Relaxed structures from a DFT study of these cases:
- C on O's site with added H near the interface of amorphous Al2O3 on amorphous In3GaZn2O8
- C on O's site near the interface of amorphous Al2O3 on amorphous In3GaZn2O8

They can include metastable forms and reference structures, such as a clean host or a free molecule. Learned potentials proposed many of the starting structures, and made any amorphous part.

A periodic cell (Al52CGa10HIn30O157Zn20, charge +1, net moment 2 μB), relaxed in r2SCAN:
271
Lattice="11 0 0 0 11 0 0 0 26.1985" pbc="T T T"
O 0.342 10.069 0.232
O 7.546 9.453 0.285
In 8.26 3.479 0.396
In 2.542 3.726 0.626
O 5.557 7.141 0.642
Zn 6.899 0.218 0.781
Zn 3.588 0.315 0.753
Ga 5.732 5.245 1.038
O 9.22 5.168 0.984
In 3.475 7.427 1.099
In 9.406 9.116 1.121
O 5.98 3.17 1.165
O 1.325 7.721 1.179
O 3.854 5.191 1.414
In 0.081 6.024 1.404
Zn 0.051 2.376 1.623
O 9.184 2.199 1.73
O 3.274 9.659 1.735
O 3.309 2.015 1.893
Zn 1.336 9.683 1.987
O 1.03 3.947 2.258
O 5.881 0.075 2.439
O 9.436 7.473 2.435
O 0.862 0.753 2.605
Zn 8.448 5.699 2.683
O 8.91 10.49 2.674
In 5.351 2.084 2.803
O 6.513 5.6 2.769
O 3.97 7.241 3.164
Ga 2.372 1.501 3.436
Zn 4.145 5.135 3.395
In 4.321 9.443 3.533
Ga 10.382 0.045 3.62
Zn 8.907 2.669 3.558
O 0.573 6.485 3.629
O 0.281 9.384 3.699
O 7.189 1.933 3.959
O 9.418 4.478 3.971
Ga 10.19 7.696 4.146
O 3.62 0.37 4.239
O 4.713 3.474 4.233
In 7.291 10.677 4.164
In 0.63 4.414 4.29
Zn 2.337 7.082 4.273
O 6.155 8.921 4.275
In 6.42 6.862 4.551
O 10.115 1.472 4.74
O 1.795 2.565 4.828
O 2.662 5.249 4.791
O 8.521 7.092 5.044
O 3.018 8.648 5.232
Zn 1.206 9.307 5.471
O 8.861 10.122 5.639
In 6.341 2.788 5.675
O 6.823 4.894 5.694
O 10.833 8.007 5.947
Zn 4.3 0.472 6.032
O 6.399 0.505 6.024
In 8.909 4.968 6.012
In 3.192 3.817 6.094
O 10.995 4.665 6.285
O 5.323 6.956 6.34
Zn 1.197 1.553 6.377
In 9.136 0.99 6.553
O 4.493 2.318 6.641
O 1.569 10.644 6.72
O 8.236 2.909 6.795
In 8.854 8.386 6.909
Zn 0.284 6.418 7.095
In 4.042 8.334 7.067
Zn 5.93 5.448 7.351
O 9.341 6.399 7.647
O 4.354 10.344 7.614
O 2.02 2.867 7.653
H 2.955 6.075 7.658
O 10.857 1.183 7.829
C 2.083 6.739 7.751
O 4.261 4.653 8.091
O 7.178 8.77 8.148
In 6.415 10.791 8.063
Ga 0.595 10.425 8.253
O 8.315 0.621 8.468
In 3.932 2.583 8.711
O 10.128 9.315 8.734
O 5.905 1.755 8.922
In 7.735 2.803 8.896
O 6.894 4.827 8.967
In 0.417 2.959 9.099
O 4.059 8.127 9.192
Zn 8.701 5.608 9.286
O 9.519 3.817 9.6
Zn 2.282 7.446 9.709
O 1.615 9.883 9.703
In 3.814 10.165 9.825
O 3.178 1.149 10.015
In 4.909 5.191 10.082
In 6.758 8.334 10.177
O 5.957 10.283 10.215
In 9.197 0.153 10.276
Ga 10.277 8.189 10.268
O 1.873 3.729 10.376
O 8.654 7.236 10.427
O 10.786 1.443 10.54
O 0.627 7.031 10.617
O 4.646 3.262 10.746
Zn 1.439 0.491 10.822
Zn 5.912 1.648 10.933
O 7.906 1.732 10.928
O 3.266 6.286 11.043
O 6.067 6.565 11.113
O 9.86 9.572 11.516
Ga 3.024 2.763 11.596
In 1.485 5.333 11.835
In 9.299 2.939 11.861
O 3.658 9.553 11.959
Zn 8.001 6.355 12.13
In 4.488 7.52 12.25
O 2.125 1.323 12.399
O 10.857 4.086 12.391
O 7.957 4.514 12.538
O 6.273 8.673 12.55
O 5.235 1.278 12.697
Zn 5.446 10.401 12.772
O 2.897 4.091 12.866
O 10.021 1.427 13.321
Ga 9.92 8.995 13.299
O 8.678 7.611 13.464
Ga 0.836 1.457 13.667
O 0.616 8.394 13.714
In 2.449 9.481 13.654
O 0.937 5.698 14.003
O 3.451 7.569 13.986
Al 10.97 4.266 14.129
Ga 5.863 2.1 14.195
O 5.679 3.944 14.202
Al 7.532 4.236 14.242
O 7.681 2.432 14.444
Zn 3.845 4.53 14.373
In 7.105 8.53 14.544
O 6.283 10.447 14.646
O 1.289 10.947 14.596
O 0.919 2.925 14.749
O 9.389 9.947 14.809
O 9.428 4.541 14.945
Al 0.736 7.113 14.944
In 9.117 1.105 15.222
O 7.269 5.731 15.312
O 3.054 9.402 15.715
O 10.186 7.271 15.834
Al 3.64 7.658 15.849
O 5.22 1.596 15.909
O 4.039 5.792 15.9
Al 8.958 5.976 15.924
O 5.613 7.704 15.916
O 1.914 6.915 16.207
Al 6.105 0.076 16.266
O 2.989 3.552 16.291
Al 9.744 8.978 16.3
Al 1.81 10.534 16.29
Al 5.767 5.87 16.37
Al 1.213 2.672 16.515
O 8.057 8.494 16.6
O 10.37 2.083 16.688
Al 2.357 5.221 16.694
O 7.788 0.414 16.772
O 2.041 1.164 16.877
O 0.264 9.731 16.941
Al 4.52 2.889 16.952
O 0.621 4.342 17.048
O 5.729 4.196 17.195
Al 9.761 3.586 17.425
O 5.472 9.867 17.384
O 8.865 5.16 17.491
Al 6.523 8.3 17.477
O 8.021 2.889 17.838
O 6.606 6.431 17.946
O 3.843 7.772 17.86
Al 7.248 4.467 18.104
O 2.568 10.274 18.209
Al 7.888 1.23 18.341
Al 4.07 9.425 18.349
O 4.19 2.054 18.449
O 2.527 5.33 18.448
Al 2.523 1.156 18.711
Al 0.807 9.635 18.681
O 1.403 2.596 18.805
Al 2.695 6.988 18.952
Al 1.089 4.399 19.09
O 6.445 0.621 19.172
O 10.168 3.511 19.207
O 1.308 8.019 19.169
O 6.799 8.576 19.237
O 10.128 9.11 19.284
O 9.304 0.895 19.36
Al 10.861 1.869 19.548
O 0.009 5.773 19.463
O 0.766 0.225 19.568
Al 7.186 6.843 19.681
O 7.475 4.773 19.86
Al 10.639 7.46 19.924
Al 5.052 1.578 19.962
Al 9.405 5.063 19.985
O 8.894 6.836 20.045
O 4.503 9.394 20.143
Al 6.353 10.025 20.292
Al 9.45 10.372 20.271
O 3.33 0.913 20.396
O 3.404 6.811 20.553
O 1.818 4.332 20.9
O 5.906 6.429 20.867
O 5.885 2.873 20.957
O 7.942 10.233 21.08
O 0.41 1.921 21.285
Al 6.106 4.676 21.313
Al 4.795 7.799 21.3
O 5.54 0.402 21.395
Al 0.92 0.206 21.475
Al 3.766 10.519 21.482
Al 2.916 5.521 21.645
O 0.124 7.45 21.639
O 2.054 9.847 21.56
O 9.798 4.659 21.664
O 10.379 10.417 21.751
O 6.131 8.817 21.978
Al 1.353 3.112 22.089
O 4.338 4.602 22.21
Al 6.465 1.718 22.285
Al 1.676 8.169 22.403
Al 0.088 5.773 22.552
O 3.597 8.276 22.599
O 8.136 2.269 22.682
Al 7.533 9.573 22.662
O 7.155 4.853 22.828
O 1.865 6.318 22.815
O 2.746 2.418 22.997
Al 8.771 4.044 22.968
O 0.626 4.054 23.338
O 3.954 10.917 23.302
O 0.983 0.431 23.443
Al 10.416 9.99 23.442
Al 4.116 3.415 23.511
O 8.946 8.889 23.488
O 7.019 0.075 23.595
O 5.562 2.398 23.687
O 9.843 5.9 23.831
Al 2.622 0.869 23.881
O 0.716 8.812 23.882
O 4.971 6.421 24.117
Al 8.47 1.432 24.247
Al 6.522 5.746 24.245
Al 4.108 7.892 24.223
Al 5.384 10.783 24.348
Al 9.22 7.378 24.455
O 9.797 0.301 24.584
O 9.303 3.351 24.596
O 5.354 9.083 24.837
O 7.523 7.094 24.865
Al 0.023 3.871 24.96
O 3.98 3.382 25.297
Al 0.497 0.609 25.361
O 2.783 8.036 25.363
O 2.318 0.63 25.56
Al 5.659 2.586 25.593
O 6.559 4.571 25.576
Al 0.989 8.411 25.643
O 7.429 1.764 25.661
O 5.161 0.75 25.829
O 10.23 7.776 25.844
Al 6.521 8.194 25.845
O 0.422 2.338 25.862
O 0.996 4.958 25.969

A periodic cell (Al52CGa10HIn30O157Zn20, charge +4, net moment 1 μB), relaxed in r2SCAN:
271
Lattice="11 0 0 0 11 0 0 0 26.1985" pbc="T T T"
In 8.129 3.473 0.224
O 0.363 10.246 0.185
O 7.508 9.487 0.284
In 2.489 3.663 0.551
Zn 6.827 0.247 0.725
Zn 3.518 0.335 0.662
O 5.545 7.189 0.712
Ga 5.686 5.276 1.007
O 5.876 3.126 1.06
O 9.508 4.794 1.132
In 3.428 7.437 1.061
In 9.387 9.271 1.109
In 10.952 6.335 1.222
O 1.301 7.953 1.215
Zn 10.61 2.969 1.365
O 3.804 5.207 1.413
O 8.947 2.107 1.601
O 3.396 9.65 1.56
O 3.327 1.893 1.946
Zn 1.449 9.82 1.893
O 9.321 7.399 2.291
O 1.151 3.372 2.409
O 5.915 0.056 2.463
Zn 8.505 5.403 2.684
O 6.575 5.539 2.718
In 5.345 2.109 2.762
O 9.02 10.325 2.85
O 1.028 0.202 3.147
Ga 1.925 1.803 3.171
O 3.811 7.385 3.212
In 4.625 9.438 3.232
Zn 4.123 5.203 3.369
Zn 8.948 2.461 3.484
O 0.495 6.351 3.469
O 7.146 1.903 3.928
Ga 10.134 7.579 3.95
O 9.467 4.303 4.063
Ga 10.357 10.676 4.079
O 4.772 3.533 4.207
Zn 2.191 7.043 4.209
In 7.364 10.673 4.213
O 6.316 8.829 4.259
O 0.257 9.014 4.26
In 0.619 4.389 4.359
In 6.606 6.784 4.515
O 3.579 10.705 4.546
O 10.04 1.384 4.695
O 2.632 5.202 4.692
O 1.779 2.497 4.877
Zn 1.871 10.021 5.046
O 8.766 7.135 5.133
In 6.439 2.816 5.641
O 6.975 4.938 5.665
O 9.025 10.104 5.695
In 3.28 3.661 5.86
O 2.428 8.151 5.894
Zn 4.515 0.398 6.036
O 6.523 0.424 6.059
In 9.047 4.878 6.131
O 5.287 6.791 6.205
O 0.129 5.046 6.35
In 9.309 1.036 6.635
Zn 1.235 1.692 6.603
O 4.637 2.3 6.626
O 1.062 10.774 6.651
O 8.181 2.918 6.833
In 8.794 8.38 6.966
C 1.958 7.962 7.07
Zn 6.059 5.41 7.341
In 4.982 8.325 7.405
O 10.677 2.255 7.52
O 2.258 3.022 7.653
O 9.212 6.386 7.739
O 2.28 6.909 7.718
O 4.431 10.293 7.699
Zn 0.192 6.025 7.993
Ga 0.957 9.514 7.969
H 3.487 5.382 8.056
O 7.021 8.735 8.093
In 6.543 10.914 8.143
O 4.285 4.867 8.259
O 8.499 0.552 8.52
O 10.205 9.078 8.514
In 3.991 2.551 8.721
O 6.004 1.816 8.9
In 7.865 2.8 8.938
O 6.825 4.801 9.014
In 0.446 3.002 9.239
Zn 8.574 5.606 9.424
O 4.51 8.043 9.453
O 1.832 9.524 9.641
O 9.494 3.889 9.797
O 0.473 6.759 9.841
Zn 2.376 7.493 9.831
In 3.967 10.108 9.902
O 3.249 1.053 10.019
Ga 10.198 8.073 10.122
O 10.937 1.26 10.326
In 5.012 5.132 10.315
O 6.099 10.412 10.259
In 9.253 0.148 10.424
O 1.993 3.576 10.444
In 6.654 8.358 10.36
O 8.539 7.276 10.455
Zn 1.497 0.272 10.668
O 4.696 3.168 10.7
Zn 6 1.556 10.94
O 7.957 1.729 10.952
O 3.189 6.279 11.122
O 6.068 6.5 11.381
O 10.026 9.457 11.421
Ga 3.188 2.455 11.665
In 9.217 3.01 11.975
In 1.655 5.056 11.954
O 3.659 9.531 11.991
Zn 7.964 6.361 12.224
O 2.082 1.082 12.352
O 10.861 4.097 12.439
In 4.471 7.506 12.378
O 7.895 4.522 12.568
O 6.234 8.751 12.555
O 5.097 1.341 12.676
O 3.039 3.823 12.907
Zn 5.342 10.447 12.869
O 9.982 1.368 13.219
Ga 9.945 8.963 13.26
O 8.647 7.654 13.443
Ga 0.797 1.387 13.607
O 0.624 8.298 13.608
In 2.392 9.513 13.654
O 3.346 7.577 14.02
O 1.079 5.588 14.094
Ga 5.832 2.116 14.187
O 5.671 3.954 14.234
Al 10.973 4.243 14.197
Al 7.498 4.244 14.282
O 7.674 2.418 14.373
Zn 3.811 4.442 14.47
In 7.118 8.601 14.552
O 6.261 10.516 14.634
O 1.164 10.897 14.607
O 0.877 2.837 14.718
O 9.371 9.933 14.757
O 9.402 4.553 14.931
Al 0.769 7.083 14.91
In 9.104 1.098 15.198
O 7.251 5.754 15.313
O 3.046 9.45 15.696
O 10.186 7.271 15.759
O 5.192 1.634 15.9
O 4.006 5.822 15.899
Al 8.94 5.999 15.918
Al 3.61 7.693 15.87
O 5.598 7.74 15.888
O 1.881 6.968 16.24
Al 6.072 0.12 16.27
O 2.956 3.575 16.265
Al 9.745 8.969 16.263
Al 1.772 10.538 16.29
Al 5.738 5.905 16.362
Al 1.165 2.669 16.507
O 8.057 8.502 16.582
O 10.318 2.102 16.681
Al 2.303 5.248 16.671
O 7.761 0.44 16.755
O 2.005 1.171 16.854
Al 4.49 2.925 16.949
O 0.23 9.731 16.936
O 0.57 4.362 16.979
O 5.695 4.231 17.2
Al 9.721 3.614 17.425
O 5.451 9.895 17.368
O 8.841 5.194 17.484
Al 6.508 8.331 17.458
O 7.986 2.923 17.826
O 3.822 7.805 17.837
O 6.585 6.468 17.936
Al 7.222 4.505 18.099
O 2.531 10.285 18.196
Al 7.858 1.262 18.323
Al 4.045 9.458 18.329
O 4.134 2.067 18.421
O 2.471 5.353 18.424
Al 2.468 1.171 18.684
Al 0.769 9.652 18.674
O 1.352 2.63 18.753
Al 2.653 7.018 18.905
Al 1.051 4.429 19.092
O 6.409 0.654 19.165
O 10.13 3.553 19.22
O 1.269 8.04 19.17
O 6.78 8.619 19.218
O 10.1 9.142 19.295
O 9.267 0.931 19.353
O 0.741 0.267 19.533
Al 10.821 1.904 19.523
O 10.973 5.796 19.501
Al 7.164 6.891 19.663
Al 4.991 1.598 19.918
O 7.452 4.796 19.862
Al 10.607 7.494 19.933
Al 9.368 5.103 20.028
O 8.861 6.875 20.065
O 4.48 9.433 20.126
Al 6.327 10.06 20.272
Al 9.413 10.408 20.259
O 3.283 0.935 20.378
O 3.386 6.851 20.497
O 5.879 6.469 20.837
O 5.819 2.918 20.897
O 1.793 4.36 20.867
O 7.911 10.254 21.076
Al 4.761 7.835 21.248
O 0.381 1.969 21.262
Al 6.053 4.725 21.262
Al 0.901 0.256 21.416
O 5.494 0.43 21.396
O 2.014 9.883 21.549
Al 3.721 10.542 21.464
Al 2.897 5.561 21.577
O 0.088 7.487 21.655
O 10.357 10.487 21.729
O 9.707 4.747 21.758
O 6.104 8.816 21.96
Al 1.329 3.156 22.069
Al 6.351 1.795 22.203
O 4.314 4.655 22.165
Al 1.66 8.209 22.378
Al 0.123 5.825 22.553
O 3.588 8.308 22.575
Al 7.536 9.505 22.618
O 8.051 2.174 22.676
O 7.09 4.825 22.8
O 1.895 6.377 22.767
O 2.733 2.454 22.938
Al 8.64 3.901 22.887
O 0.669 4.139 23.317
O 3.878 10.925 23.303
Al 10.444 10.072 23.416
O 0.932 0.491 23.458
Al 4.073 3.481 23.464
O 8.987 8.912 23.456
O 5.498 2.42 23.643
O 6.979 10.932 23.63
Al 2.579 0.943 23.857
O 0.715 8.879 23.867
O 10.206 6.039 24.076
Al 8.248 1.161 24.162
Al 6.539 5.775 24.212
O 4.962 6.397 24.167
Al 4.059 7.846 24.191
Al 5.313 10.689 24.3
Al 9.288 7.454 24.45
O 9.735 0.335 24.568
O 9.2 3.656 24.553
O 7.57 7.124 24.832
O 5.299 9.024 24.838
Al 10.899 4.256 24.879
Al 0.411 0.828 25.316
O 3.947 3.418 25.256
O 2.729 8.009 25.335
O 7.325 1.74 25.55
Al 5.539 2.494 25.529
O 2.254 0.928 25.561
O 6.586 4.704 25.623
Al 1.003 8.582 25.614
O 5.1 0.695 25.767
O 0.294 2.577 25.77
Al 6.508 8.189 25.837
O 10.227 7.909 25.898
O 1.004 5.054 26.115

A periodic cell (Al52CGa10HIn30O157Zn20, charge +4, net moment 1 μB), relaxed in r2SCAN:
271
Lattice="11 0 0 0 11 0 0 0 26.1985" pbc="T T T"
In 8.17 3.466 0.24
O 0.387 10.235 0.172
O 7.53 9.486 0.293
In 2.513 3.672 0.547
Zn 6.84 0.25 0.711
Zn 3.545 0.369 0.663
O 5.583 7.177 0.713
Ga 5.72 5.259 1.024
In 3.472 7.428 1.017
O 5.915 3.133 1.077
O 9.545 4.802 1.123
In 9.419 9.295 1.104
In 10.967 6.346 1.201
O 1.344 7.941 1.226
Zn 10.662 2.977 1.404
O 3.832 5.198 1.44
O 3.433 9.652 1.512
O 8.992 2.134 1.655
O 3.378 1.925 1.939
Zn 1.498 9.847 1.875
O 9.36 7.43 2.281
O 1.202 3.438 2.436
O 5.956 0.087 2.456
Zn 8.563 5.397 2.684
O 6.641 5.519 2.704
In 5.392 2.136 2.792
O 9.079 10.359 2.861
O 0.999 0.338 2.974
Ga 1.995 1.862 3.179
O 3.854 7.383 3.171
In 4.691 9.437 3.159
Zn 4.072 5.109 3.402
Zn 8.985 2.443 3.547
O 0.458 6.332 3.517
Zn 2.183 7.02 3.939
O 7.187 1.889 3.979
Ga 10.142 7.632 3.952
Ga 10.482 10.761 3.995
O 9.493 4.294 4.069
O 0.338 9.058 4.131
O 6.38 8.805 4.156
In 7.398 10.653 4.214
O 4.736 3.505 4.255
In 0.622 4.363 4.444
In 6.639 6.755 4.47
O 3.583 10.617 4.478
O 10.13 1.381 4.817
O 2.6 5.264 4.787
O 1.842 2.532 4.896
Zn 2.005 9.678 5.033
O 8.78 7.113 5.102
O 6.94 4.82 5.633
In 6.395 2.718 5.713
O 9.012 10.046 5.698
Zn 4.426 0.366 6.002
O 2.88 8.033 5.962
O 6.512 0.406 6.076
In 3.26 3.791 6.08
In 8.972 4.837 6.112
O 5.482 6.84 6.203
Zn 1.284 1.49 6.434
O 0.018 4.609 6.538
O 4.529 2.221 6.617
O 1.474 10.561 6.589
In 9.2 0.936 6.669
C 2.143 7.309 6.715
O 0.908 7.411 6.762
O 8.255 2.839 6.863
In 8.705 8.357 6.969
Zn 5.95 5.309 7.277
H 2.674 6.564 7.334
In 4.878 8.355 7.312
O 2.063 2.843 7.666
O 9.115 6.377 7.676
O 4.409 10.332 7.69
O 10.932 1.109 7.894
Zn 0.043 5.986 7.934
O 4.192 4.697 7.998
O 6.932 8.718 8.137
Ga 0.574 10.285 8.135
In 6.438 10.905 8.197
O 10.075 9.191 8.491
O 8.374 0.57 8.586
In 3.916 2.572 8.724
O 5.924 1.817 8.935
In 7.778 2.81 8.962
O 6.803 4.782 8.968
In 0.438 2.903 9.13
O 4.019 8.017 9.196
Zn 8.521 5.604 9.377
O 9.541 3.872 9.601
O 1.572 9.771 9.634
O 0.486 6.841 9.696
Zn 2.268 7.526 9.825
In 3.796 10.104 9.841
In 4.83 5.221 10.036
O 3.194 1.091 10.058
Ga 10.222 8.156 10.058
O 5.942 10.321 10.27
O 1.925 3.539 10.442
O 8.607 7.257 10.433
In 6.754 8.391 10.38
In 9.171 0.191 10.475
O 10.771 1.468 10.601
O 4.636 3.28 10.695
Zn 1.376 0.406 10.771
Zn 5.931 1.739 10.972
O 7.89 1.798 10.984
O 3.117 6.276 11.114
O 5.983 6.551 11.132
O 9.988 9.481 11.418
Ga 3.166 2.464 11.655
In 9.313 2.984 11.925
O 3.619 9.476 11.928
In 1.656 5.017 11.964
Zn 8.001 6.324 12.177
In 4.463 7.469 12.328
O 2.088 1.082 12.417
O 10.812 4.222 12.465
O 7.919 4.5 12.534
O 6.229 8.703 12.552
O 5.069 1.336 12.665
Zn 5.351 10.432 12.768
O 2.989 3.776 12.943
O 9.978 1.392 13.281
Ga 9.943 8.939 13.254
O 8.631 7.639 13.409
O 0.625 8.265 13.588
In 2.402 9.495 13.636
Ga 0.796 1.371 13.667
O 3.378 7.574 14.002
Ga 5.814 2.112 14.178
O 5.663 3.954 14.199
Al 10.969 4.251 14.228
O 1.126 5.554 14.177
Al 7.498 4.231 14.252
O 7.648 2.413 14.391
Zn 3.809 4.442 14.46
In 7.111 8.596 14.541
O 6.243 10.511 14.594
O 1.15 10.849 14.611
O 0.861 2.835 14.744
O 9.362 9.914 14.745
O 9.391 4.538 14.949
Al 0.772 7.077 14.92
In 9.085 1.104 15.214
O 7.243 5.741 15.298
O 10.18 7.259 15.748
O 3.06 9.446 15.681
O 5.174 1.627 15.89
O 4.003 5.818 15.888
Al 8.925 5.991 15.918
Al 3.622 7.692 15.858
O 5.601 7.733 15.884
Al 6.057 0.109 16.236
O 1.889 6.994 16.25
O 2.946 3.572 16.274
Al 9.742 8.959 16.252
Al 1.777 10.517 16.286
Al 5.736 5.895 16.352
Al 1.165 2.665 16.534
Al 2.296 5.254 16.649
O 8.055 8.488 16.575
O 7.743 0.429 16.747
O 10.315 2.09 16.707
O 2.003 1.155 16.844
Al 4.482 2.918 16.945
O 0.229 9.713 16.933
O 0.558 4.364 16.993
O 5.69 4.223 17.193
Al 9.714 3.613 17.424
O 5.455 9.893 17.357
O 8.832 5.191 17.488
Al 6.506 8.324 17.452
O 7.979 2.916 17.828
O 3.839 7.803 17.835
O 6.582 6.46 17.933
Al 7.215 4.498 18.098
O 2.535 10.273 18.19
Al 7.852 1.252 18.317
Al 4.055 9.456 18.325
O 4.135 2.055 18.419
O 2.471 5.354 18.407
Al 2.47 1.158 18.675
O 1.354 2.623 18.732
Al 0.77 9.641 18.668
Al 2.661 7.015 18.892
Al 1.052 4.429 19.074
O 6.411 0.647 19.172
O 10.129 3.549 19.221
O 1.275 8.034 19.173
O 6.783 8.616 19.213
O 9.266 0.922 19.347
O 10.106 9.136 19.301
O 0.746 0.262 19.521
Al 10.82 1.899 19.508
O 10.977 5.791 19.506
Al 7.169 6.886 19.655
Al 4.992 1.593 19.919
O 7.453 4.79 19.862
Al 10.612 7.488 19.934
Al 9.371 5.097 20.025
O 8.865 6.869 20.063
O 4.489 9.432 20.124
Al 6.335 10.058 20.271
Al 9.42 10.406 20.26
O 3.283 0.927 20.379
O 3.399 6.846 20.485
O 5.889 6.467 20.836
O 5.822 2.915 20.896
O 1.809 4.351 20.853
O 7.918 10.25 21.078
O 0.397 1.966 21.248
Al 4.772 7.832 21.235
Al 6.065 4.724 21.26
Al 0.914 0.253 21.399
O 5.497 0.428 21.403
O 2.021 9.88 21.549
Al 3.73 10.536 21.467
Al 2.909 5.555 21.562
O 0.09 7.484 21.657
O 10.368 10.493 21.728
O 9.715 4.746 21.757
O 6.112 8.813 21.963
Al 1.345 3.152 22.059
Al 6.362 1.794 22.2
O 4.326 4.659 22.166
Al 1.667 8.203 22.37
Al 0.133 5.818 22.546
O 3.6 8.305 22.564
Al 7.547 9.503 22.62
O 8.063 2.172 22.675
O 7.102 4.822 22.8
O 1.905 6.37 22.753
O 2.749 2.454 22.939
Al 8.652 3.899 22.888
O 0.68 4.13 23.311
O 3.886 10.918 23.311
Al 10.463 10.08 23.416
O 0.943 0.492 23.465
Al 4.09 3.481 23.463
O 9.001 8.917 23.459
O 5.519 2.424 23.645
O 6.995 10.934 23.635
Al 2.591 0.943 23.858
O 0.729 8.876 23.86
O 10.227 6.035 24.077
Al 8.265 1.164 24.161
Al 6.559 5.768 24.217
O 4.986 6.403 24.177
Al 4.085 7.854 24.175
Al 5.328 10.696 24.302
Al 9.313 7.455 24.445
O 9.749 0.337 24.576
O 9.217 3.653 24.554
O 7.596 7.117 24.834
O 5.32 9.027 24.844
Al 10.917 4.255 24.878
Al 0.426 0.834 25.322
O 3.975 3.433 25.258
O 2.746 8.004 25.315
Al 5.574 2.518 25.531
O 2.269 0.945 25.563
O 7.357 1.744 25.561
O 6.604 4.682 25.619
Al 1.025 8.58 25.605
O 5.126 0.713 25.763
O 0.302 2.582 25.789
Al 6.536 8.185 25.834
O 10.255 7.909 25.896
O 1.034 5.062 26.103
